| formula | symmetry | system | theory | remark | result |
|---|---|---|---|---|---|
| B at the Σ5 twist boundary on the (001) plane of bcc W | - | interstitial solute, areal density 1.99 nm⁻² | PBEsol + Landauer transport | the same calculation in r2SCAN missed its lab check on pure metals' clean boundaries; may not be converged | added area-specific resistance vs. the undoped boundary -0.020 fΩ m²; AR 1.87 fΩ m²; mean reflection coefficient for electrons 64.4 %; Landauer conductance per unit area 0.3437 ×10¹⁵ S/m² |
| beta-Si3N4 | P63/m | Hf on Si's site next to O on N's site, charge 0, spin 1/2, on the N site with 3 Si at a mean 1.73 Å, about Cs symmetry, nucleus: Si with 4 N at 1.66 to 1.76 Å, 3.05 Å from the atom with the most spin, mean of 2 alike | r²SCAN on HSE06 geometries | this charge is never the stable one; the isotropic part lacks core polarization | isotropic hyperfine constant a(²⁹Si) -59.5 MHz; A_dip(²⁹Si) (A∥ = A_iso + 2A_dip) -2.97 MHz |
| AlN | - | pair made of substitutional Ge on the Al site and interstitial N, charge -2, Cs symmetry, local vibrational mode: the highest of 2, mostly of atoms other than the defect's N | r2SCAN meta-GGA | - | change in harmonic vibrational frequency on ¹⁵N labelling of the ¹⁴N atom of the defect -2.6 cm⁻¹; change in harmonic vibrational wavenumber when one ¹⁴N lying 2.38 Å from the defect's nitrogen is replaced by ¹⁵N -24.6 cm⁻¹ |
| a-InGaZnO (In:Ga:Zn = 4:2:3) | - | In atom (neighbours O at 2.04, 2.10 and 2.12 Å; nearest metal Ga at 3.12 Å; 1.94 Å from the defect) with the most spin in its sphere at an O vacancy holding one H (charge 0; as H on metal; the missing O was bonded to 2 In and 2 Zn; nearest metals In at 1.9 Å, Zn at 2.2 Å, In at 2.3 Å, Zn at 2.3 Å and In at 3.3 Å) | HSE06 on r²SCAN geometries | not checked against measurements; a learned potential made the glass; this method's Ga and In couplings were 30 to 70% too small in two measured radicals; the isotropic part lacks core polarization; this form is never the stable one in HSE06 | ¹¹⁵In hyperfine tensor average (A_xx + A_yy + A_zz)/3 3644 MHz; principal value of A(¹¹⁵In) with the smallest magnitude 3552 MHz; intermediate-magnitude principal value of the ¹¹⁵In hyperfine tensor 3553 MHz; largest-magnitude principal value of the ¹¹⁵In hyperfine tensor 3825 MHz |
| HfO2 | Pca21 | pair made of substitutional Al on the Hf site and substitutional N on the O site, charge +3, at a 3-fold site of O, C1 symmetry, local vibrational mode: the highest of 2 | PBEsol at r²SCAN's lattice | its lab check passed, but had no case like this | mode frequency (harmonic) 1141 cm⁻¹ |
| SiO2(101) (α-cristobalite, 4.9 single silanols/nm²) | - | gain peak (mostly the C-H stretch of CH bonded to two C and Hf) in the infrared difference spectrum (after less before, reacting groups only, field normal to the surface, 20 cm-1 line width) of the step O-H* + Hf(MeCp)2Me(OMe) → O-Hf(MeCp)2Me* + MeOH, supercell cross-section 1.6 nm² | r²SCAN+rVV10 | not checked against measurements; the product may have lower forms | IR band strength gained per cell, quoted for a single line with the same peak height 4.1 km/mol |
| the reaction MoOCl3* → MoCl3* + O* on Mo(110) precovered with 10.7 NH per nm² | - | 1.12 nm² cell | harmonic transition-state theory on RPBE//rev-vdW-DF2 | the layer rearranges into a higher form than its reference, and a lower one may exist; it may split as it lands; may be too fast, as any rise to the separated fragments isn't counted; further bonds break past the saddle | log10 k_fwd (s⁻¹) at 200 °C 0.8; log10 k_fwd (s⁻¹) at 300 °C 2.9; log10 k_fwd (s⁻¹) at 400 °C 4.3 |
| Ni(EtCp)2 adsorbed on Ni/Si-terminated NiSi(111) precovered with 7.8 Ni per nm² | - | 1.54 nm² cell | optB88-vdW//rev-vdW-DF2 | the same calculation in rev-vdW-DF2 missed its lab check on clean surfaces; an adsorbate's ring lies on the surface, and has nearly left its metal; it binds differently on the clean surface | change in adsorption energy relative to the clean surface (positive = weaker binding) -0.49 eV |
| amorphous In-Ga mixed oxide with a molar In-to-Ga ratio of 1:2 | - | O atom (bonded to 2 In and 1 Ga; 3.38 Å from the defect) at an O vacancy holding two H (charge +2; as one H on metal and a hydroxyl; the missing O was bonded to 2 In and 1 Ga; nearest metals Ga at 1.9 Å, In at 2.3 Å, In at 2.4 Å, In at 3.4 Å and Ga at 3.5 Å) | LAK on r²SCAN geometries | such values missed their lab check; a learned potential made the glass; includes a lasting rearrangement of the glass | ¹⁷O quadrupole coupling C_Q (eQV_zz/h) 6.03 MHz |
| surface decomposition of AlHI* to AlI* + H* on the Al termination of Ni2Al3(10-11) | - | - | rev-vdW-DF2 | this method puts whole depositions too far uphill | ΔE_rxn (species adsorbed separately) -0.22 eV |
| Si(100)-(2×1), with one H on each dimer atom | - | one impact of a neutral 50 eV Ar atom, incident at 55° from the normal, on a line that passes 1.07 Å from H 1.4 Å above the top and 1.85 Å from Si at the top, slab at 0 K, depths below the host's highest atom, negative above it | r²SCAN molecular dynamics | one trajectory, not a mean | depth z of the projectile 184.9 fs into the simulation -3.31 Å |
| a-InGaZnO (In:Ga:Zn = 3:2:1) | - | O atom (bonded to 1 In, 1 Ga and 1 Zn; 3.20 Å from the defect) at interstitial H (charge +1; as a hydroxyl; nearest metals Ga at 2.3 Å, Zn at 2.5 Å, Ga at 2.7 Å, In at 2.7 Å and Ga at 3.0 Å) | HSE06 on r²SCAN geometries | such values missed their lab check; a learned potential made the glass | ¹⁷O quadrupole coupling C_Q (eQV_zz/h) 5.15 MHz |
| C5H5N adsorbed on clean Nb(110) | - | not dissociated, surface concentration 0.81E14 cm-2 | r²SCAN+rVV10 | this method missed its lab check | E_ads (negative for stable adsorption) -3.58 eV |
| GaN | P63mc | primary Ga recoil, wurtzite (B4), 4-fold coordinated by N, 192-atom box at 0 K, initial momentum tilted about 3° from [10-10] and 59° from the bond vector toward a neighbor, with the N atom 3.7 Å ahead lying 0.6 Å off the recoil axis, one simulation with 51.4 eV transferred to the struck atom | r²SCAN molecular dynamics | - | PKA displacement at t = 57.77 fs 4.18 Å; PKA displacement at t = 87.71 fs 4.63 Å; PKA displacement at t = 129.51 fs 4.73 Å; PKA displacement at t = 195.94 fs 4.73 Å; PKA displacement at t = 291.35 fs 4.77 Å; PKA displacement at t = 434.03 fs 4.57 Å |
| bixbyite In2O3 | - | substitutional Zn on the In site, In site of C2 symmetry, q = 0, 1 unpaired e⁻, n_d = 1×10²⁰ cm⁻³ | PBEsol (partly with r²SCAN force constants) + T-matrix and Boltzmann transport | the same calculation in r2SCAN missed its lab check; leaves out scattering by the defect's spin or reorientation; the change in the bonds probably reaches beyond the atoms calculated; sensitive to a small gap between the defect's levels | average inverse relaxation time for phonon-defect scattering at 0.5 THz (force-constant change ΔK only) 0.036 ns⁻¹; average inverse relaxation time for phonon-defect scattering at 1 THz (force-constant change ΔK only) 0.52 ns⁻¹; average inverse relaxation time for phonon-defect scattering at 1.5 THz (force-constant change ΔK only) 2.6 ns⁻¹; average inverse relaxation time for phonon-defect scattering at 2 THz (force-constant change ΔK only) 9.2 ns⁻¹; average inverse relaxation time for phonon-defect scattering at 3 THz (force-constant change ΔK only) 51 ns⁻¹; average inverse relaxation time for phonon-defect scattering at 4 THz (force-constant change ΔK only) 49 ns⁻¹ |
| surface reaction cyclo[CCCCHCHCH](ads) → cyclo[CCCCCHCH](ads) + H(ads) on Ti5Si3(0001) with mixed Si/Ti termination | - | - | RPBE//rev-vdW-DF2 | not checked against measurements; the program warned about an electronic state | ΔE_rxn (species adsorbed separately) 0.40 eV |
| Ta | Im-3m | S solute substituting for Ta at the screw dislocation with Burgers vector 1/2⟨111⟩, dislocation with b = 1/2⟨111⟩ lying along ⟨111⟩, defect–image distance 8.5 Å along the line | DFT (PBEsol) | - | nearest-neighbor distance of S in the bulk 2.52 Å; Löwdin partial charge of S in bulk material -0.01 e |
| NTa2 | P-31m | one Br atom captured by the N monovacancy, most favorable of the nonequivalent N sites, Br surrounded by 6 Ta and 3 N, counting the cost of creating the vacancy, chemical potentials of Br from gaseous Br2 and of N from its elemental phase | r2SCAN meta-GGA | not checked against measurements | dissolution energy neglecting zero-point vibrations 8.64 eV; E_sol (with ZPE) 8.68 eV |
| oxygen vacancy near the a-HfO2/a-SiO2 interface | - | 1.3 Å into the amorphous HfO2 from interface 2, total charge 0, reaction: the O vacancy + H2 → 2 H on its cations | r2SCAN meta-GGA | one path at one site in one model; not checked against measurements | activation energy of the forward reaction 0.10 eV; activation energy of the reverse reaction 2.30 eV; energy of the final state relative to the initial state -2.20 eV |
| gaseous Rh(CO)(NO) | - | name: carbonyl(nitrosyl)rhodium | G0W0@ωB97X-D3(BJ)//ωB97X-D3(BJ) | not checked against measurements | E_B of occupied level 1 (numbered from the HOMO, degenerate levels grouped) 8.5 eV; E_B of occupied level 2 (numbered from the HOMO, degenerate levels grouped) 8.8 eV; E_B of occupied level 3 (numbered from the HOMO, degenerate levels grouped) 9.2 eV; E_B of occupied level 4 (numbered from the HOMO, degenerate levels grouped) 9.9 eV; E_B of occupied level 5 (numbered from the HOMO, degenerate levels grouped) 15.7 eV; E_B of occupied level 6 (numbered from the HOMO, degenerate levels grouped) 16.6 eV |
| bilayer of H-MoSTe (S-Mo-Te from the bottom) on H-MoSTe (Te-Mo-S from the bottom) in AbA BaB stacking | - | sites labeled bottom to top, uppercase for anions and lowercase for cations | DFT-LDA | not checked against measurements | interlayer separation measured between the facing planes of atoms 2.907 Å; ω_shear (rigid layers) 15.8 cm⁻¹; rigid-layer compressional mode frequency 33.5 cm⁻¹ |
| bare tetragonal SrTiO3(001), TiO2-ended | - | ordered monolayer of the sulfonic acid C12H26O3S (R-SO3H → RSO3* + H*, R = dodecyl, H* on a surface anion), 2.2 molecules per nm², 2 per cell | rev-vdW-DF2 | this kind of calculation missed its lab check; such changes were mostly too negative | work function shift ΔΦ on coating (vacuum-level step, excluding band bending) 0.49 eV |
| anatase TiO2 | I41/amd | Al on Ti's site next to F on O's site, charge +1, spin 1/2, about C1 symmetry, nucleus: Al with 5 O at 1.84 to 1.94 Å and 1 F at 1.90 Å, part of the defect, 1.94 Å from the atom with the most spin | PBEsol on HSE06 geometries | a lower, rearranged state exists; the sign means little, as η is near 1 | ²⁷Al quadrupolar coupling constant -3.00 MHz |
| hydroxylated (-111) surface of monoclinic ZrO2 with 4.5 bridging OH groups per nm² | - | O atom (bonded to H and O, and to Zr of the surface; donating an H bond to O) of intact adsorbed H2O2, coverage 0.75 × 10¹⁴ cm⁻² | r²SCAN ΔSCF on r²SCAN+rVV10 geometries | its lab check passed, but had no case like this; at best metastable, as a reacted form is lower; a bond of the surface opens | initial-state term of ΔE_B(O 1s) relative to the substrate line 2.10 eV |